Crystal  Theory  Remark  Total-energy difference, adatom at the base of the step minus adatom on the terrace [eV]
a single Bi adatom at an A step (with a square microfacet) of Re(0001)  r2SCAN+rVV10  -  -1.102
adsorbed Mn monomer at a type-B step (triangular microfacet) on Ir(111)  DFT-PBEsol  -  -0.791
isolated Ni adatom at a close-packed step edge of Rh(100)  r2SCAN+rVV10  the program warned about an electronic state; the slab's magnetism may be an artefact  -0.389
a single Pd adatom at a B step (with a triangular microfacet) of Pd(111)  DFT-PBEsol  the program warned about an electronic state  -0.811
single zirconium adatom at an A-type step, with its square microfacet, on Os(0001)  DFT-PBEsol  -  -1.402
single cobalt adatom at an A-type step, with its square microfacet, on Au(111)  DFT-PBEsol  -  -0.973
isolated Bi adatom at a close-packed step edge of Mo(110)  DFT-PBEsol  -  -0.492
a single In adatom at a close-packed step of fcc Co(100)  r2SCAN+rVV10  -  -0.613
adsorbed Ru monomer at a type-B step (triangular microfacet) on Ag(111)  r2SCAN+rVV10  the adatom is metastable, as it's lower once it enters or rearranges the surface  -0.873
isolated Ta adatom at a close-packed step edge of Pt(100)  RPBE  the adatom is metastable, as it's lower once it enters or rearranges the surface  -0.432
a single Ti adatom at a B step (with a triangular microfacet) of Al(111)  r2SCAN+rVV10  the adatom is metastable, as it's lower once it enters or rearranges the surface; functionals disagree on its spin  -1.078
adsorbed Co monomer at a type-B step (triangular microfacet) on Ru(0001)  r2SCAN+rVV10  the program warned about an electronic state; the slab's magnetism may be an artefact  -0.663